ilmenite-type ZnSiO3 was studied in WC, where its total-energy difference E − E_C2/m equals -108.2 meV/atom.

orthorhombic KLaTi2O6 (Amm2) (at 2 GPa) was studied in DFT-r2SCAN (remark: doubtful), where its computed E_gap equals 2.27 eV.